{"compound": "UCoGe", "space_group": "P6₃/mmc, no. 194", "method": "DFT-r2SCAN", "interband ε_2 at 3 eV": 16, "interband ε_2 at 5 eV": 9.6}
{"compound": "YMg₁₄Si", "space_group": "Amm2, no. 38", "method": "DFT-r2SCAN", "ε′(633 nm)": -24, "ε″(633 nm)": 18}
{"compound": "Sc₆FeBi₂", "space_group": "P-62m, no. 189", "method": "DFT-r2SCAN", "ε′(633 nm)": 3.4, "ε″(633 nm)": 15}
{"compound": "Cs₃CeY₃Se₈", "space_group": "R-3m, no. 166", "method": "r²SCAN+rVV10", "effective hole mass parallel to the ab plane [m_0]": 0.78, "effective hole mass along the crystallographic c axis [m_0]": 12}
{"compound": "CaHf₂Pd₉", "space_group": "P4/mmm, no. 123", "method": "DFT-r2SCAN", "R(450 nm) [%]": 62, "R(550 nm) [%]": 59, "R(633 nm) [%]": 55, "R(650 nm) [%]": 55}
{"compound": "K2ZrAs2S6", "space_group": "P-3", "method": "r²SCAN+rVV10", "electron effective mass [m_0]": 1.60}
{"compound": "Ag₂MgCrF₇ weberite", "method": "r²SCAN+U", "closest Cr–F contact distance [Å]": 1.91, "closest Mg–F contact distance [Å]": 1.95, "closest Ag–F contact distance [Å]": 2.36}
{"compound": "warwickite-type MgFeO(BO₃)", "method": "r²SCAN+U", "elastic constant C11 [GPa]": 307, "elastic constant C12 [GPa]": 82.1, "elastic constant C13 [GPa]": 102, "elastic constant C22 [GPa]": 244, "elastic constant C23 [GPa]": 91.5, "elastic constant C33 [GPa]": 315}
{"compound": "C₁₅H₁₈BrNO₃", "space_group": "P2₁, no. 4", "method": "r²SCAN+rVV10", "N 2p orbital occupancy per atom": 1.9, "occupied N 2p band centre relative to the VBM [eV]": -7.87, "Br 4p orbital occupancy per atom": 5.0, "occupied Br 4p band centre relative to the VBM [eV]": -2.05}
{"compound": "Sr₂TlN", "space_group": "Cmcm, no. 63", "method": "r²SCAN+rVV10", "atomic volume [Å³/atom]": 26}
{"compound": "CdNi2Cl6", "space_group": "P-31m", "method": "r²SCAN+U+rVV10", "effective mass of electrons in the (001) plane [m_0]": 34}
{"compound": "Ca2RhAu", "space_group": "P4/mmm", "method": "DFT-r2SCAN", "optical absorption per unit volume of a small spherical particle in water between 400 and 700 nm [μm²/μm³]": 33, "optical absorption per unit volume of a small spherical particle in water between 700 and 1350 nm [μm²/μm³]": 4.1}
{"compound": "KBaFeF6", "space_group": "P312", "method": "r²SCAN+U", "mean K Bader volume [Å³]": 18.7, "mean Ba Bader volume [Å³]": 27.3, "mean Fe Bader volume [Å³]": 7.3, "mean F Bader volume [Å³]": 17.1}
{"compound": "Ba₃Au₄As₄", "space_group": "C2/m, no. 12", "method": "r²SCAN+rVV10", "mean interband ε″ (800–2500 nm)": 16}
{"compound": "ZrIr4Sn6", "space_group": "I-42m", "method": "DFT-r2SCAN", "unscreened Drude plasma energy [eV]": 2.88, "minimum unscreened plasma energy over polarizations [eV]": 2.37, "lowest plasmon energy ħω_pl [eV]": 15.96, "percentage of solar radiation absorbed by an opaque slab [%]": 54, "daylight transmittance of a 10 nm film [%]": 31, "spectral extent of optical hyperbolicity [eV]": 0.00}
{"compound": "K₂Co₃F₈", "space_group": "C2/m, no. 12", "method": "r²SCAN+U", "hole effective mass along b [m_0]": 13, "hole effective mass at 3 degrees from the crystallographic c direction [m_0]": 19}
{"compound": "CuAg₈", "space_group": "P-31m, no. 162", "method": "DFT-r2SCAN", "interband ε_2 at 3 eV": 1.5, "interband ε_2 at 5 eV": 4.0}
{"compound": "ScPd4In3", "space_group": "I4/mmm", "method": "DFT-r2SCAN", "mean Bader effective charge Q_B of Sc [e]": 1.64, "mean Bader effective charge Q_B of Pd [e]": -0.79, "mean Bader effective charge Q_B of In [e]": 0.51}
{"compound": "TiFe₁₄Ga", "space_group": "Cmmm, no. 65", "method": "DFT-r2SCAN", "PDOS(E_F) of titanium 3d orbitals per eV per atom of Ti": 0.35, "PDOS(E_F) of iron 3d orbitals per eV per atom of Fe": 0.49, "PDOS(E_F) of gallium 4s orbitals per eV per atom of Ga": 0.032, "PDOS(E_F) of gallium 4p orbitals per eV per atom of Ga": 0.34}
{"compound": "Rb₂NaInI₄", "space_group": "P2/m, no. 10", "method": "r²SCAN+rVV10 shifted to the HSE06 gap", "static refractive index n(0)": 1.93, "optical permittivity ε_opt": 3.72, "index of refraction n for 589 nm light": 2.01, "static electronic birefringence": 0.031, "birefringence (λ = 589 nm)": 0.036, "Abbe value": 15}
{"compound": "AgScSnSeS₂", "space_group": "Cmcm, no. 63", "method": "DFT-r2SCAN", "calculated lowest direct bandgap [eV]": 1.65, "calculated band gap with SOC [eV]": 0.92}
{"compound": "Ba₂AuP₃", "space_group": "P2₁/c, no. 14", "method": "r²SCAN+rVV10", "formation energy relative to the convex hull [meV/atom]": 0.0, "atomisation energy per atom [eV per atom]": 4.18, "theoretical density [g/cc]": 6.11, "formation energy E_f calculated with spin–orbit coupling (SOC) [eV per atom]": -1.033}
{"compound": "Rb2LiCaBr5", "space_group": "Cmc21", "method": "DFT-r2SCAN", "r2SCAN band gap without spin-orbit coupling [eV]": 4.98}
{"compound": "MgMn₄Si₈O₂₂", "space_group": "P1, no. 1", "method": "r²SCAN+U", "Mn 3d orbital occupancy per atom": 5.0, "occupied Mn 3d band centre relative to the VBM [eV]": -3.56, "Si 3p orbital occupancy per atom": 0.9, "occupied Si 3p band centre relative to the VBM [eV]": -6.40, "O 2p orbital occupancy per atom": 5.2, "occupied O 2p band centre relative to the VBM [eV]": -4.63}